DFT results

* Hf3Sn (Pm-3m): HSE06 formation energy -0.25 eV per atom